Simulation summary

formula	symmetry	system	functional	result
Ba2SrBi2	Cmc21	-	r²SCAN+rVV10 and r²SCAN	electron Frohlich coupling 1.17; electron polaron binding 14 meV; electron polaron mass 0.42 m_e; mean longitudinal polar phonon 12 meV
Ni<sub>2</sub>FeNbO<sub>6</sub>	No. 146	-	r²SCAN+U	mean on site force constant (Ni) 193 N/m; mean on site force constant (Fe) 238 N/m; mean on site force constant (Nb) 442 N/m; mean on site force constant (O) 207 N/m
MgBe2Te3	Cc	holes	r²SCAN with spin–orbit coupling	highest power factor over relaxation time (300 K) 6.2 ×10¹⁰ W/(m K² s); highest power factor over relaxation time (600 K) 18 ×10¹⁰ W/(m K² s); highest power factor over relaxation time (900 K) 32 ×10¹⁰ W/(m K² s)
Au<sub>2</sub>TeS	No. 8	300 K	r²SCAN+rVV10	frequency below which heat is carried (50%) 35 cm-1; frequency below which heat is carried (90%) 79 cm-1